Computed values

Ag2Se (P42/m), no spin / HSE06 / calculated band gap: 1.9 eV; vs lab value: Ag2Se (β): band gap = 0.07 eV